Calculated properties

r²SCAN gives Li$_{2}$MgTeSe$_{4}$ (Imma, #74) an energy above hull of 40 meV/atom, a cohesive energy of 3.04 eV/atom, a density of 4.63 g/cm³ and a formation energy with spin-orbit coupling of -0.875 eV/atom.
r²SCAN gives MnFe$_{3}$B$_{4}$ (Pmm2, #25) a mean Bader basin volume (Mn) of 8.6 Å³, a mean Bader basin volume (Fe) of 9.0 Å³ and a mean Bader basin volume (B) of 7.5 Å³.
r²SCAN gives MgNi$_{3}$Al$_{2}$ (P4/mmm, #123) a states at the Fermi level of 0.48 per eV per atom.
r²SCAN gives NbRuPdPt (Pmmm, #47) a mean Bader basin volume (Nb) of 12.1 Å³, a mean Bader basin volume (Ru) of 15.4 Å³, a mean Bader basin volume (Pd) of 15.0 Å³ and a mean Bader basin volume (Pt) of 17.7 Å³.
r²SCAN predicts that α-EuB$_{3}$O$_{6}$ (remark: elastically unstable) has an elastic constant (C11) of 161 GPa, an elastic constant (C12) of 21.0 GPa, an elastic constant (C13) of 108 GPa, an elastic constant (C22) of 139 GPa, an elastic constant (C23) of 114 GPa and an elastic constant (C33) of 209 GPa.
r²SCAN predicts that Sc3Ru2RhAl3 (P-62m) has an electrons per atom (filled shells, Al 3p) of 2.2 and a band centre from the Fermi level (filled shells, Al 3p) of -3.27 eV.
HSE06 gives MnTeCl$_{6}$ (C2/m, #12) a sizes of the largest moments within atomic spheres (Mn) of 4.50 μB.
r²SCAN+U predicts that RbCrMo$_{2}$O$_{8}$ (P-3, #147) has an energy of formation of -2.1 eV per atom.
r²SCAN+U predicts that Mg$_{6}$FeO$_{8}$ (Fm-3m, #225) has an elastic constant (C11) of 280 GPa, an elastic constant (C12) of 89.7 GPa and an elastic constant (C44) of 125 GPa.
r²SCAN predicts that CoIr5 (Amm2) has a states at the Fermi level per eV per atom of its element (Co 3d) of 1.04 and a states at the Fermi level per eV per atom of its element (Ir 5d) of 0.90.
r²SCAN gives RbGa(HPO$_{3}$)$_{2}$ (P6$_{3}$mc, #186) an energy above hull of 2 meV/atom, a cohesive energy of 4.61 eV/atom and a density of 3.39 g/cm³.
r²SCAN predicts that V5Mo4Ni (P4/mmm) has a states at the Fermi level of 0.73 per eV per atom.
r²SCAN gives SrPd$_{6}$In$_{6}$ (Immm, #71) an absorption of a small sphere in water (400 to 700 nm) of 20 μm²/μm³ and an absorption of a small sphere in water (700 to 1350 nm) of 4.7 μm²/μm³.
r²SCAN gives ScZr$_{5}$ (Amm2, #38) a plasma frequency of 2.96 eV, a rms Fermi velocity of 3.33 ×10⁵ m/s, a resistivity times mean free path of 20.5 ×10⁻¹⁶ Ω m², a lowest plasma frequency of 2.64 eV, a highest plasma frequency of 3.42 eV and a resistivity times mean free path along best axis of 16.9 ×10⁻¹⁶ Ω m².
HSE06 gives RbMnHfF7 (Cmcm) a theoretical least direct gap of 6.37 eV and a theoretical band gap with spin-orbit coupling of 6.37 eV.
r²SCAN gives Y$_{4}$AlSe$_{3}$ (Pm-3m, #221) a states at the Fermi level of 0.30 per eV per atom.
r²SCAN predicts that La$_{2}$Ir$_{4}$GaSb$_{3}$ (P-4m2, #115) has an electrons per atom (filled shells, Sb 5p) of 3.2 and a band centre from the Fermi level (filled shells, Sb 5p) of -4.47 eV.
r²SCAN gives Heusler TmAu2In (Fm-3m) a plasma frequency of 6.85 eV, a rms Fermi velocity of 9.71 ×10⁵ m/s and a resistivity times mean free path of 11.0 ×10⁻¹⁶ Ω m².
r²SCAN gives KBa$_{2}$Bi$_{2}$O$_{7}$ (I4mm, #107) a wavelength (dip in reflectance) of 580 nm and a reflectance (dip in reflectance) of 5 %.
HSE06 gives GdSbBr$_{6}$ (C2, #5) a theoretical least direct gap of 3.83 eV and a theoretical band gap with spin-orbit coupling of 3.53 eV.
r²SCAN predicts that Hf$_{7}$As$_{2}$P$_{2}$ (Imm2, #44) has a field gradient Vzz (P) of 2.79 ×10²¹ V/m² and a field gradient's asymmetry (P) of 0.95.
r²SCAN gives FePd6Au3 (P21/m) a volume of 15 Å³ per atom.
r²SCAN gives LaScMnGe2 (I-4m2) a log moment slope with log volume of 0.38 and a hydrostatic bulk modulus of 76.8 GPa.
r²SCAN+rVV10 gives Sr$_{2}$CaN (Immm, #71) a colour CIELAB (L*) of 52, a colour CIELAB (a*) of -2, a colour CIELAB (b*) of -5 and a colour CIELAB (C*) of 5.